compound, space group, case, functional, remark, result
α-cristobalite SiO2(101) at a coverage of 4.9 NH2 nm⁻², -, "band of the N-H stretch of weakly hydrogen-bonded NH2 bonded to Hf and Si (one mode per cell) at the reacting site after the step N-H* + Hf(NEtMe)4 → N-Hf(NEtMe)3* + HNEtMe, 1.6 nm² cell", PBEsol, one of several forms of this termination; the product may have lower forms, average length of the stretching bonds 1.047 Å
ZnInGaO4 (zinc indium gallium oxide), R3m, W dopant on an In site (W_{In}), DD-RSH-CAM, -, photoluminescence linewidth at 300 K for recombination of a valence-band hole with the defect in charge state +2 0.71 eV